At the B2GP-PLYP-D3(BJ)//ωB97X-D3(BJ) level, gaseous Cr(CO)4(PMe3) (name: tetracarbonyl(trimethylphosphine)chromium) (remark: not checked against measurements; the double hybrid and the other functionals disagree; spin-contaminated) shows an EA_v of 0.39 eV.

At the B2GP-PLYP-D3(BJ)//ωB97X-D3(BJ) level, gaseous Cr(CO)4(NH3) (name: amminetetracarbonylchromium) (remark: not checked against measurements) shows an EA_v of 0.91 eV, an adiabatic electron affinity (AEA) of 1.18 eV and an anion VDE of 1.50 eV.

At the PBE0-D3(BJ)//ωB97X-D3(BJ) level, gaseous Cr(CO)4(NMe3) (name: tetracarbonyl(trimethylamine)chromium) (remark: not checked against measurements) shows an EA_v of 0.90 eV, an adiabatic electron affinity (AEA) of 1.23 eV and an anion VDE of 1.62 eV.